InGaZnO4 (amorphous, low density, 4.75 g/cm³), In atom (neighbours O at 2.04, 2.06, 2.13, 2.21 and 2.23 Å; nearest metal Ga at 3.13 Å), defect-free, quenched sample 6 by r2SCAN ΔSCF (remark: not checked against measurements; a learned potential made the glass) -> In 3d core-level binding energy shift relative to the In average in the defect-free film -0.44 eV